[r²SCAN+rVV10 with HSE06 band edges] CdCu2GeSTe3 (Cm), Co(Cu) center, growth conditions giving the lowest defect formation energy (remark: further charges may be stable): defect formation energy at the valence band maximum (q = +1) = 0.39 eV, defect formation energy at the valence band maximum (q = 0) = 0.77 eV, defect formation energy at the valence band maximum (q = -1) = 2.12 eV
[r²SCAN+rVV10] BrCl2Ir (C2/m): energy above the convex hull = 2 meV per atom, atomization energy per atom = 3.56 eV atom⁻¹, density ρ = 6.08 g/cc, SOC-corrected formation energy = -0.646 eV atom⁻¹
[r²SCAN with HSE06 band edges] Cu2SSe3SnZn (P1), V(S) center, growth conditions giving the lowest defect formation energy (remark: further charges may be stable): formation energy with the Fermi level at midgap = 1.25 eV
[DFT-HSE06] Ge5Si11 (Cm), (112) surface, top layer Ge2Si6, then Ge3Si5, from the bulk band edges: ionization potential = 5.25 eV
[DFT-r2SCAN] HfO4Si, potassium hopping between interstitial positions, zircon-type, q = +1 (remark: this method missed its lab check): [0 0 1] migration barrier = 0.05 eV
[r²SCAN with HSE06 band edges] MgMo3S4 (P-1), V(Mg) center, growth conditions giving the lowest defect formation energy (remark: further charges may be stable): formation energy with the Fermi level at midgap = -0.66 eV
[DFT-HSE06] K2AgSb (Cmcm), Ba on K's site: (+/0) thermodynamic transition level above the valence band edge = 1.64 eV, (+/0) thermodynamic transition level below the conduction band edge = 0.05 eV
[DFT-r2SCAN] Nb5O17Sr5 (Pnnm), (010) surface, top layer O, then Sr: WF = 3.55 eV